With r2SCAN+rVV10, we obtain for the 121Sb Mössbauer spectrum of Ba2Mn2Sb2O (P63/mmc) an antimony isomer shift referenced to InSb of 1.65 mm/s, a quadrupole coupling eQV_zz at the Sb site of 3.82 mm/s, a V_zz(Sb) of -8.72 ×10²¹ V/m² and a η of the EFG at Sb of 0.01. Calculations on the 121Sb Mössbauer spectrum of Cu3SbS2 (C2/m) with r2SCAN yield an antimony isomer shift referenced to InSb of -2.00 mm/s, a quadrupole coupling eQV_zz at the Sb site of -16.95 mm/s, a V_zz(Sb) of 38.7 ×10²¹ V/m² and a η of the EFG at Sb of 0.74. With r2SCAN+rVV10, we obtain for the 121Sb Mössbauer parameters of B1 terbium antimonide an antimony isomer shift referenced to InSb of 1.41 mm/s and a quadrupole coupling eQV_zz at the Sb site of 0.00 mm/s. With r2SCAN, we obtain for the 121Sb Mössbauer parameters of LiSbF6 (lithium hexafluoroantimonate) (R-3) an antimony isomer shift referenced to InSb of 10.26 mm/s, a quadrupole coupling eQV_zz at the Sb site of 0.21 mm/s, a V_zz(Sb) of -0.48 ×10²¹ V/m² and a η of the EFG at Sb of 0.00. Calculations on the 121Sb Mössbauer spectrum of GeSbSe (Pnna) with r2SCAN+rVV10 yield an antimony isomer shift referenced to InSb of -2.39 mm/s, a quadrupole coupling eQV_zz at the Sb site of 8.52 mm/s, a V_zz(Sb) of -19.4 ×10²¹ V/m² and a η of the EFG at Sb of 0.24. With r2SCAN, we obtain for the 121Sb Mössbauer parameters of Ce1 Rh1 Sb1 (Pnma) an antimony isomer shift referenced to InSb of 1.76 mm/s, a quadrupole coupling eQV_zz at the Sb site of -3.14 mm/s, a V_zz(Sb) of 7.16 ×10²¹ V/m² and a η of the EFG at Sb of 0.02. With r2SCAN, we obtain for the 121Sb Mössbauer parameters of Ag1 Be4 O7 Sb1 (P63mc) an antimony isomer shift referenced to InSb of 8.77 mm/s, a quadrupole coupling eQV_zz at the Sb site of 0.11 mm/s, a V_zz(Sb) of -0.24 ×10²¹ V/m² and a η of the EFG at Sb of 0.00. Calculations on the 121Sb Mössbauer parameters of Sb1 Sr1 Zr1 (P4/nmm) with r2SCAN+rVV10 yield an antimony isomer shift referenced to InSb of 1.88 mm/s, a quadrupole coupling eQV_zz at the Sb site of -1.81 mm/s, a V_zz(Sb) of 4.13 ×10²¹ V/m² and a η of the EFG at Sb of 0.00. Calculations on the 121Sb Mössbauer parameters of Mg1 Rh2 Sb1 (I4/mmm) with r2SCAN yield an antimony isomer shift referenced to InSb of 3.11 mm/s, a quadrupole coupling eQV_zz at the Sb site of 1.76 mm/s, a V_zz(Sb) of -4.01 ×10²¹ V/m² and a η of the EFG at Sb of 0.00. With r2SCAN, we obtain for the 121Sb Mössbauer parameters of Pd1 S1 Sb1 (Pca21) an antimony isomer shift referenced to InSb of -2.03 mm/s, a quadrupole coupling eQV_zz at the Sb site of -8.94 mm/s, a V_zz(Sb) of 20.4 ×10²¹ V/m² and a η of the EFG at Sb of 0.14. Calculations on the 121Sb Mössbauer parameters of At1 O2 Pb1 Sb1 (Cmcm) with r2SCAN yield an antimony isomer shift referenced to InSb of -4.57 mm/s, a quadrupole coupling eQV_zz at the Sb site of 10.95 mm/s, a V_zz(Sb) of -25.0 ×10²¹ V/m² and a η of the EFG at Sb of 0.24. Calculations on the 121Sb Mössbauer spectrum of Pd14CuSb (Amm2) with r2SCAN yield an antimony isomer shift referenced to InSb of 1.70 mm/s, a quadrupole coupling eQV_zz at the Sb site of 1.93 mm/s, a V_zz(Sb) of -4.40 ×10²¹ V/m² and a η of the EFG at Sb of 0.83. Calculations on the 121Sb Mössbauer spectrum of Cs3ScSb2 (Ibam) with r2SCAN+rVV10 yield an antimony isomer shift referenced to InSb of 1.07 mm/s, a quadrupole coupling eQV_zz at the Sb site of -2.59 mm/s, a V_zz(Sb) of 5.91 ×10²¹ V/m² and a η of the EFG at Sb of 0.40. With r2SCAN+rVV10, we obtain for the 121Sb Mössbauer spectrum of SbPO2Cl6 (P21/c) an antimony isomer shift referenced to InSb of 5.58 mm/s, a quadrupole coupling eQV_zz at the Sb site of 5.22 mm/s, a V_zz(Sb) of -11.9 ×10²¹ V/m² and a η of the EFG at Sb of 0.42. With r2SCAN, we obtain for the 121Sb Mössbauer parameters of MnCuSb (copper manganese antimonide) (F-43m) an antimony isomer shift referenced to InSb of 1.50 mm/s, a quadrupole coupling eQV_zz at the Sb site of 0.08 mm/s, a V_zz(Sb) of -0.178 ×10²¹ V/m² and a η of the EFG at Sb of 0.00. With r2SCAN, we obtain for the 121Sb Mössbauer parameters of C1 Hf1 Sb1 Zr1 (P63mc) an antimony isomer shift referenced to InSb of 0.42 mm/s, a quadrupole coupling eQV_zz at the Sb site of 8.21 mm/s, a V_zz(Sb) of -18.7 ×10²¹ V/m² and a η of the EFG at Sb of 0.00. Calculations on the 121Sb Mössbauer parameters of Ag7 In1 Sb2 Zn2 (Cmmm) with r2SCAN yield an antimony isomer shift referenced to InSb of -1.00 mm/s, a quadrupole coupling eQV_zz at the Sb site of 1.28 mm/s, a V_zz(Sb) of -2.92 ×10²¹ V/m² and a η of the EFG at Sb of 0.01. Calculations on the 121Sb Mössbauer spectrum of Ca2Sb2O7 (Fd-3m) with r2SCAN yield an antimony isomer shift referenced to InSb of 8.68 mm/s, a quadrupole coupling eQV_zz at the Sb site of 0.43 mm/s, a V_zz(Sb) of -0.99 ×10²¹ V/m² and a η of the EFG at Sb of 0.00. With r2SCAN+rVV10, we obtain for the 121Sb Mössbauer parameters of NaSbF4 (sodium tetrafluoroantimonate) (P21/c) an antimony isomer shift referenced to InSb of -5.69 mm/s, a quadrupole coupling eQV_zz at the Sb site of 14.57 mm/s, a V_zz(Sb) of -33.2 ×10²¹ V/m² and a η of the EFG at Sb of 0.33. Calculations on the 121Sb Mössbauer parameters of Co1 Mo2 O10 Sb2 (C2/c) with r2SCAN yield an antimony isomer shift referenced to InSb of -4.09 mm/s, a quadrupole coupling eQV_zz at the Sb site of 17.18 mm/s, a V_zz(Sb) of -39.2 ×10²¹ V/m² and a η of the EFG at Sb of 0.17. With r2SCAN+rVV10, we obtain for the 121Sb Mössbauer parameters of Br8 Ge2 K1 Sb1 (P-1) an antimony isomer shift referenced to InSb of -9.35 mm/s, a quadrupole coupling eQV_zz at the Sb site of 2.12 mm/s, a V_zz(Sb) of -4.84 ×10²¹ V/m² and a η of the EFG at Sb of 0.89. Calculations on the 121Sb Mössbauer parameters of Bi1 O6 Sb1 W1 (C2) with r2SCAN yield an antimony isomer shift referenced to InSb of -5.33 mm/s, a quadrupole coupling eQV_zz at the Sb site of 16.91 mm/s, a V_zz(Sb) of -38.6 ×10²¹ V/m² and a η of the EFG at Sb of 0.35. With r2SCAN, we obtain for the 121Sb Mössbauer parameters of Sb1 Sn1 V1 (Fddd) an antimony isomer shift referenced to InSb of -0.48 mm/s, a quadrupole coupling eQV_zz at the Sb site of 6.65 mm/s, a V_zz(Sb) of -15.2 ×10²¹ V/m² and a η of the EFG at Sb of 0.63. With r2SCAN, we obtain for the 121Sb Mössbauer spectrum of MnPtSbO6 (C2/c) an antimony isomer shift referenced to InSb of 6.72 mm/s, a quadrupole coupling eQV_zz at the Sb site of -3.36 mm/s, a V_zz(Sb) of 7.65 ×10²¹ V/m² and a η of the EFG at Sb of 0.46. With r2SCAN+rVV10, we obtain for the 121Sb Mössbauer spectrum of TlPbSbBr6 (P-31c) an antimony isomer shift referenced to InSb of -9.79 mm/s, a quadrupole coupling eQV_zz at the Sb site of -0.10 mm/s, a V_zz(Sb) of 0.22 ×10²¹ V/m² and a η of the EFG at Sb of 0.00. With r2SCAN, we obtain for the 121Sb Mössbauer spectrum of Mg14AlSb (Amm2) an antimony isomer shift referenced to InSb of -1.14 mm/s, a quadrupole coupling eQV_zz at the Sb site of 2.08 mm/s, a V_zz(Sb) of -4.75 ×10²¹ V/m² and a η of the EFG at Sb of 0.54. With r2SCAN, we obtain for the 121Sb Mössbauer parameters of Cr1 Cu1 O6 Sb1 (P42nm) an antimony isomer shift referenced to InSb of 7.96 mm/s, a quadrupole coupling eQV_zz at the Sb site of -2.17 mm/s, a V_zz(Sb) of 4.94 ×10²¹ V/m² and a η of the EFG at Sb of 0.09. With r2SCAN+rVV10, we obtain for the 121Sb Mössbauer parameters of Pt2 Sb1 Te2 (P63/mmc) an antimony isomer shift referenced to InSb of 0.18 mm/s, a quadrupole coupling eQV_zz at the Sb site of -4.69 mm/s, a V_zz(Sb) of 10.7 ×10²¹ V/m² and a η of the EFG at Sb of 0.00. With r2SCAN+rVV10, we obtain for the 121Sb Mössbauer parameters of half-Heusler ThRhSb an antimony isomer shift referenced to InSb of 1.37 mm/s and a quadrupole coupling eQV_zz at the Sb site of 0.00 mm/s. With r2SCAN+rVV10, we obtain for the 121Sb Mössbauer parameters of Ag4 Ge1 Sb3 Te8 (R-3m) an antimony isomer shift referenced to InSb of -5.43 mm/s, a quadrupole coupling eQV_zz at the Sb site of -0.54 mm/s, a V_zz(Sb) of 1.23 ×10²¹ V/m² and a η of the EFG at Sb of 0.05. Calculations on the 121Sb Mössbauer parameters of Li1 Sb1 Sr1 (Pnma) with r2SCAN+rVV10 yield an antimony isomer shift referenced to InSb of 1.75 mm/s, a quadrupole coupling eQV_zz at the Sb site of -1.84 mm/s, a V_zz(Sb) of 4.20 ×10²¹ V/m² and a η of the EFG at Sb of 0.32. Calculations on the 121Sb Mössbauer parameters of Ga3 La2 Pt4 Sb1 (P-4m2) with r2SCAN yield an antimony isomer shift referenced to InSb of 1.64 mm/s, a quadrupole coupling eQV_zz at the Sb site of 4.85 mm/s, a V_zz(Sb) of -11.1 ×10²¹ V/m² and a η of the EFG at Sb of 0.00.